With HSE06 hybrid DFT, we obtain for CuAsO4 in C2/c, No. 15 a computed direct band gap of 2.72 eV.

Calculations on Au3PTe2S2 in Pmn2_1, No. 31 (NM calculation) with r2SCAN meta-GGA yield a computed direct band gap of 0.46 eV.

With HSE06 hybrid DFT, we obtain for LaBiV2O8 in I-4m2, No. 119 a computed direct band gap of 4.81 eV, a theoretical density of 5.43 g/cc and a decomposition energy (negative if stable) of 6 meV per atom.

With HSE06 hybrid DFT, we obtain for ZnGaAsS in R3m, No. 160 a computed direct band gap of 1.98 eV.

With HSE06 hybrid DFT, we obtain for CuPtSbS3 in P2_12_12_1, No. 19 a computed direct band gap of 1.38 eV.

With r²SCAN+U, we obtain for Cu3SiO4 in I-42m, No. 121 a computed direct band gap of 0.41 eV.

Calculations on Sb2Te2S in R-3m, No. 166 with HSE06 hybrid DFT yield a computed direct band gap of 0.50 eV.

With HSE06 hybrid DFT, we obtain for TbMoO4Cl in C2/m, No. 12 (remark: 4f levels left out) a computed direct band gap of 4.20 eV.